{"formula": "gas-phase ion-pair formation e⁻ + SeHPh → SeH⁻ + Ph⁺ + e⁻", "xc": "PBE0-D3(BJ)//ωB97X-D3(BJ)", "remark": "not checked against measurements", "thermodynamic threshold energy at 0 K [eV]": 9.31}
{"formula": "indium–bismuth neutral-atom pair in isolation", "case": "most stable electronic state found within the spin-unrestricted approach", "xc": "scalar-relativistic r2SCAN", "⟨S²⟩ at 2.6 Å": 2.02}
{"formula": "InP (indium monophosphide)", "case": "Ti dopant on an In site, chemical potentials referenced to the elemental phases", "xc": "rev-vdW-DF2 with HSE06 band edges", "remark": "not checked against measurements", "formation energy for EF in the middle of the band gap [eV]": -0.36, "favored charge state for the Fermi level at the gap center [e]": 1}
{"formula": "solid-phase In2I6", "case": "molecular solid, space group: P21/c, formula units per primitive cell: 2, packing: hypothetical, from the Ga analog", "xc": "rev-vdW-DF2", "remark": "the real compound may be bridged, and far less volatile", "mean In–I bond distance [angstrom]": 2.792, "shortest intermolecular d(I···I) [angstrom]": 3.98}
{"formula": "gas-phase reaction HfCpCl3 + cyclo[NHSiH2NHSiH2] → Hf(NHSiH2NHSiH2Cl)CpCl2", "case": "second reactant: a molecular model of a silazane ring of two Si; surface modeled: silicon nitride", "xc": "transition-state theory with Eckart tunneling on PW6B95-D3(BJ)//ωB97X-D3(BJ)", "remark": "not checked against measurements; a structure keeps a stray imaginary mode; overstated, as the saddle lies below the reactants", "log10 of the high-pressure-limit rate constant (cm³ molecule⁻¹ s⁻¹) at 100 °C": -15.1, "log10 of the high-pressure-limit rate constant (cm³ molecule⁻¹ s⁻¹) at 200 °C": -15.4, "log10 of the high-pressure-limit rate constant (cm³ molecule⁻¹ s⁻¹) at 300 °C": -15.6, "log10 of the high-pressure-limit rate constant (cm³ molecule⁻¹ s⁻¹) at 400 °C": -15.7}
{"formula": "CH3C(O)2CHC(CH2)O* + O* -> CH3C(O)2CC(CH2)O* + OH* on Rh (211)", "xc": "rev-vdW-DF2", "remark": "not checked against measurements", "ΔE of reaction with adsorbates at infinite separation [eV]": -0.10}
{"formula": "cubic Y2O3", "sg": "Ia-3", "case": "interstitial H, charge 0, spin 1/2, about C3 symmetry, nucleus: Y with 6 O at 2.27 to 2.29 Å, 4.38 Å from the atom with the most spin, mean of 3 alike", "xc": "DD-PBE0 on HSE06 geometries", "remark": "this charge is never the stable one; the isotropic part lacks core polarization", "⁸⁹Y isotropic hyperfine coupling constant [MHz]": -2.76, "⁸⁹Y dipolar hyperfine coupling constant T (A∥ = A_iso + 2T) [MHz]": -0.42}
{"formula": "monoclinic HfZrO4 (hafnium zirconate)", "sg": "Pc, no. 7", "case": "Ti dopant on a Hf site, polar orthorhombic phase, Hf and Zr in alternate (001) planes, charge -2, spin 1, about C1 symmetry, nucleus: O with 2 Zr at 2.03 to 2.17 Å and 1 Hf at 2.10 Å, 3.59 Å from the atom with the most spin", "xc": "PBEsol on HSE06 geometries", "isotropic hyperfine interaction with the oxygen-17 nucleus [MHz]": -2.87, "anisotropic ¹⁷O hyperfine coupling constant b (A∥ = a + 2b) [MHz]": -0.71, "CQ(¹⁷O) [MHz]": 1.10, "atomic spin population (Voronoi partitioning) [electrons]": 0.017}
{"formula": "amorphous InGaZnO4", "case": "Zn atom (neighbours O at 1.88, 1.99 and 2.05 Å; H at 1.66 Å; nearest metal In at 3.01 Å; 1.66 Å from the defect) at an O vacancy holding one H (charge +1; as H on metal; the missing O was bonded to 3 In and 1 Zn; nearest metals Zn at 1.8 Å, In at 2.1 Å, In at 2.4 Å, In at 2.5 Å and Ga at 3.6 Å)", "xc": "LAK ΔSCF on r2SCAN geometries", "remark": "not checked against measurements; a learned potential made the glass; without the cell's charged background, about 0.2 eV higher per unit of positive charge", "Zn 2p XPS binding energy shift vs. the mean over Zn atoms in the defect-free film [eV]": 0.33}
{"formula": "oxygen vacancy with incorporated hydrogen near the interface between amorphous HfO2 and the amorphous InGaZnO4 beneath it", "case": "within non-crystalline HfO2, 0.0 Å from interface no. 1", "xc": "TASK", "remark": "one site in one model; shallow levels aren't counted; the passivant doesn't stay bonded at the defect; includes a wider rearrangement of the stack; its depth differs with its charge", "stable charge state at the VBM of amorphous InGaZnO4 [e]": 3, "stable charge q with the Fermi energy at the amorphous InGaZnO4 conduction-band edge [e]": 1}
{"formula": "(0001)-oriented wurtzite GaN between short-circuited oxygen-terminated IrO2(101) electrodes", "case": "d = 8 cation planes, rutile IrO2 strained to be commensurate with the film, one domain", "xc": "r2SCAN+rVV10", "remark": "not checked against measurements; the electrode is strained by up to 5.6%; an interface reacted", "out-of-plane polarization ratio P_mid-film/P_bulk [%]": 101}
{"formula": "Si0.5Ge0.5(100)(2×1) with one Cl per dimer atom", "case": "etch step Cl2(g) → 2 Cl (together on the site's own Si), with the surface's Ge-Si (the named bond) and Si-Cl parted (the first reaction of Cl2 near the Si-Ge back bond of (*Ge)(*Si)SiCl2; once the site has reacted with 1 Cl2), surface unit cell of 1.22 nm²", "xc": "r2SCAN+rVV10", "remark": "not checked against measurements; includes the strain of a crowded layer; one random arrangement of the alloy", "adsorption energy of the unreacted molecule (negative = exothermic) [eV]": -0.21, "reaction energy relative to the separated reactants [eV]": -2.21}